GaPtO2 (space group R-3m) by r²SCAN+rVV10 => width of the clear window above the lowest plasmon 0.00 eV, width of the hyperbolic range of photon energy 1.33 eV, chroma C* 7, lightness L* 61, redness a* 7, yellowness b* -2
defect chalcopyrite zinc selenogallate by r²SCAN+rVV10 => static dielectric constant 10
Pt3Li5Sb3 (space group I-4m2) by DFT-PBEsol => magnetic moment 0.0 μB per atom
Hf2Ti4CN (space group Immm) by PBEsol, at 300 K with vibrations => volume at 300 K with vibrations by PBEsol 14.92 Å³ per atom
CsBrF (space group I4/mmm), gap: HSE06, wavelength: 589, thickness: 500 by an independent-particle absorption spectrum (r²SCAN, shifted to HSE06's gap) => calculated height of the onset of absorption above the band gap 0.37 eV, spread of the onset of absorption between polarisations 1.06 eV, limiting solar efficiency of a film 500 nm thick 0.0 %, birefringence at 589 nm 0.659
gamma-titanium monoaluminide (space group P4/mmm) by DFT-PBEsol => calculated band gap 0.0 eV; vs experimental value: TiAl (phase not stated): band gap = 0 eV (metallic, no gap)
niobium dioxychloride (space group Pnma) by PBE+D3, of the electrons alone, at long wavelengths => refractive index 2.056, birefringence 0.072
Tl2WO4 (space group P-3m1) by DFT-r2SCAN => magnetic moment 0.0 μB per atom
Ag2HgSnS4 (space group I-42m) by DFT-r2SCAN => density 5.57 g/cm³, cohesive energy 2.96 eV/atom; vs experimental value: Ag2HgSnS4 (orthorhombic): density = 5.774 g/cm³ (calculated from lattice parameters, X-ray)
RbSbO2 (space group C2/c) by r²SCAN+rVV10 => density 4.90 g/cm³, energy above competing phases -41 meV/atom, cohesive energy 3.98 eV/atom
BiCaO2Br (space group Cmcm) by G0W0 with spin-orbit coupling => calculated band gap 4.8 eV
Cu2BaGeS4 (space group I-42m) by DFT-HSE06 => calculated band gap 1.9 eV; vs experimental value: Cu2BaGeS4 (trigonal): band gap = 2.47 eV
Pt3Pb2O8 (space group C2/m) by DFT-r2SCAN => magnetic moment 0.0 μB per atom
Al3BS6 (space group P1) by DFT-r2SCAN => density 2.35 g/cm³, energy above competing phases 60 meV/atom, cohesive energy 4.47 eV/atom
Ga2RuLi (space group Fm-3m) by linear response in PBEsol => electron-phonon coupling λ 0.69
sodium strontium orthoborate (space group Pnma) by HSE06, of the electrons alone, at long wavelengths => birefringence 0.028, refractive index 1.647